crystal, symmetry, theory, energy at which direct absorption first reaches 1 per micrometre [eV], calculated absorption edge offset above Eg [eV], energy at which direct absorption first reaches 10 per micrometre [eV], α at 589 nm (direct transitions only) [per μm], "ideal solar cell efficiency η (thickness L = 0.5 μm, direct absorption) [%]"
Li2Mg3H8, No. 64, r²SCAN shifted to the HSE06 gap, 5.02, 0.80, 5.86, 0.00, 0.0
Bi2MnF12, No. 1, r²SCAN+U shifted to the HSE06 gap, 2.98, 0.09, 3.03, 0.00, 4.6